Simulation summary

With DFT (PBEsol), we obtain for bromine at the fluorine position (site 3 of 3) in In2F3 (P-1) (1 of 18 replaced) a lattice constant a of 4.730 Å, a lattice parameter b of 5.835 Å, a c-axis lattice parameter of 7.751 Å, an average bond length at the dopant site (5 nearest neighbors) of 3.019 Å and a change in average atomic volume of 5.740 %.